Computed values

Formula, System, Theory, Remark, Result
O3(ads) on bare β-phase Si3N4(10-10), "adsorbed as the whole molecule, 0.76 per square nanometre", RPBE-D3//r²SCAN+rVV10, not checked against measurements; a bond of the surface opens, adsorption energy E_ads (negative = exothermic) -5.75 eV
adsorbed SiHCl3 on the Ni-terminated δ-phase Ni2Si(100) slab (lattice parameters b < a < c) with a preadsorbed Si coverage of 13.4 nm⁻², cell cross-section 1.05 nm^2, r²SCAN+rVV10//rev-vdW-DF2, the same calculation in rev-vdW-DF2 missed its lab check on clean surfaces, E_ads (negative if bound) -0.48 eV
AlCl3 adsorbed at Al/Ni-terminated NiAl(110) with 3.0 nm⁻² of pre-adsorbed Me-amd, "1.64 nm² cell, Me-amd: N,N'-dimethylacetamidinate", optB88-vdW//rev-vdW-DF2, the same calculation in rev-vdW-DF2 missed its lab check on clean surfaces, E_ads (negative if bound) -0.91 eV
N2O on the methylcyclopentadienyl-modified Rh(111) slab (initial MeCp surface density 1.9 per nm²), cell cross-section 1.57 nm^2, rev-vdW-DF2, this method missed its lab check on clean surfaces, E_ads (negative if bound) -0.83 eV
"SiH2(NEt2)2 adsorbed on hydroxylated wurtzite ZnO(0001), with 5.6 bridging OH per nm²", "coverage 0.69 per nm², intact", rev-vdW-DF2//r²SCAN+rVV10, not checked against measurements; the slab has an unscreened polarization field; a bond of the surface opens, adsorption energy E_ads (negative = exothermic) -1.56 eV
CH3 adsorbed on the Ru(10-15) surface with 1.8 preadsorbed EtCp ligands per nm², cell cross-section 1.69 nm^2, RPBE//rev-vdW-DF2, the same calculation in rev-vdW-DF2 missed its lab check on clean surfaces, E_ads (negative if bound) -1.85 eV
Al/Ru-terminated RuAl(110) with adsorbed CH3CHO, -, r²SCAN+rVV10//rev-vdW-DF2, the same calculation in rev-vdW-DF2 missed its lab check; the slab's lower magnetic state isn't used, "E_ads (negative if bound) -1.81 eV; E_form (ref. CH4(g), H2O(g), H2(g)) 1.06 eV"
"GaMe3 adsorbed on Ge(111), with one H on each top Ge atom", "coverage 0.80 per nm², intact", HSE06-D3//r²SCAN+rVV10, not checked against measurements, adsorption energy E_ads (negative = exothermic) -0.54 eV
adsorbed I atom on the Si-terminated TaSi2(10-12) surface precovered with 3.9 N(CH3)2/nm², cell cross-section 1.53 nm^2, optB88-vdW//rev-vdW-DF2, the same calculation in rev-vdW-DF2 missed its lab check on clean surfaces, E_ads (negative if bound) -2.44 eV
Co(acac)2 adsorbed on Co/Si-terminated CoSi(100) precovered with 5.1 CH3 per nm², "1.56 nm² cell, acac: acetylacetonate", rev-vdW-DF2, this method missed its lab check on clean surfaces, E_ads (negative if bound) -0.71 eV
SiH2I2 adsorbate on a NiSi(111) slab with Ni/Si termination and 1.9 preadsorbed C5H5 per nm², cell cross-section 1.54 nm^2, r²SCAN+rVV10//rev-vdW-DF2, the same calculation in rev-vdW-DF2 missed its lab check on clean surfaces; an adsorbed state may be short-lived, E_ads (negative if bound) -0.63 eV
RhCl(CO)2 adsorbed on Si-terminated MnP-type RhSi(011) (axes b < a < c) precovered with 7.6 Cl per nm², 1.58 nm² cell, RPBE//rev-vdW-DF2, "the same calculation in rev-vdW-DF2 missed its lab check on clean surfaces; the layer rearranges into a higher form than its reference, and a lower one may exist; an adsorbed state may be short-lived", E_ads (negative if bound) 0.66 eV
Mo(CH2CHCHCH2)3 on Mo(110) with 9.1 preadsorbed CO per nm², cell cross-section 1.75 nm^2, rev-vdW-DF2, "this method missed its lab check on clean surfaces; the program warned about an electronic state; includes a transfer of charge that depends on the cell, and is probably overstated", E_ads (negative if bound) -1.06 eV
NH3 on Ir(111) with 1.9 preadsorbed CH2CHCH2 per nm², cell cross-section 1.03 nm^2, optB88-vdW//rev-vdW-DF2, the same calculation in rev-vdW-DF2 missed its lab check on clean surfaces, "E_ads (negative if bound) -0.96 eV; change in adsorbate binding energy from the clean surface (positive = weakened, negative = strengthened) 0.31 eV"
"Ta(NMe2)5 adsorbed on fluorinated bixbyite In2O3(111), with 3.4 bridging F per nm²", "adsorbed as the whole molecule, 0.56 per square nanometre", HSE06-D3//r²SCAN+rVV10, not checked against measurements; a bond of the surface opens, adsorption energy E_ads (negative = exothermic) -2.03 eV
"HCl on the Al-terminated CuAl2(001) slab (θ phase, initial H adatom density 19.2 per nm²)", cell cross-section 1.46 nm^2, r²SCAN+rVV10//rev-vdW-DF2, the same calculation in rev-vdW-DF2 missed its lab check on clean surfaces, E_ads (negative if bound) -0.15 eV
atomic F adsorbed on Al/Cu-terminated η2-CuAl(001) (axes b < c < a), -, rev-vdW-DF2, this method missed its lab check, E_ads (negative if bound) -5.81 eV; formation energy ΔEf with respect to gaseous HF and H2 -1.92 eV
"GaMe3 adsorbed on bare Si(111), with adatoms and rest atoms (2×2)", "adsorbed as the whole molecule, 0.65 per square nanometre", HSE06-D3//r²SCAN+rVV10, "the same calculation in r2SCAN+rVV10 missed its lab check; at best metastable, as a reacted form is lower in r2SCAN+rVV10", adsorption energy E_ads (negative = exothermic) -1.11 eV
SiMe4 adsorbed on amorphous HfO2 with 6.7 F per nm², "adsorbed as the whole molecule, 0.84 per square nanometre", HSE06-D3//r²SCAN+rVV10, "not checked against measurements; one small patch, and a learned potential made the glass; the surface is metastable, as it has a lower form", adsorption energy E_ads (negative = exothermic) -0.83 eV
NiCp(NO) adsorbed on Al-terminated Ni2Al3(10-11), -, optB88-vdW//rev-vdW-DF2, "the same calculation in rev-vdW-DF2 missed its lab check; some starts fell apart, so it may be short-lived", "E_ads (negative if bound) -3.47 eV; reaction energy of formation from solid nickel and the gases CH4, NH3, H2O and H2 5.65 eV"
"HBr on m-ZrO2(-111) bearing 2.3 singly coordinated OH, 2.3 bridging OH and 2.3 molecular H2O per nm²", "adsorbed as the whole molecule, 0.75 per square nanometre", RPBE-D3//r²SCAN+rVV10, "not checked against measurements; at best metastable, as a reacted form is lower in r2SCAN+rVV10", adsorption energy E_ads (negative = exothermic) -0.30 eV
"acetylacetone (enol) adsorbed on fluorinated hexagonal La2O3(0001), with 15.0 F per nm²", "coverage 0.83 per nm², intact", ωB97M-V//r²SCAN+rVV10, "not checked against measurements; one of several forms of this termination; the surface is metastable, as it has a lower form", adsorption energy E_ads (negative = exothermic) -1.32 eV
"SiCl4/C54-TiSi2(111) (Si termination, CH3CH(CH3)O precoverage 3.7 nm⁻²)", cell cross-section 1.36 nm^2, rev-vdW-DF2, this method missed its lab check on clean surfaces; the surface itself rearranges, "E_ads (negative if bound) -0.50 eV; change in adsorbate binding energy from the clean surface (positive = weakened, negative = strengthened) -0.11 eV"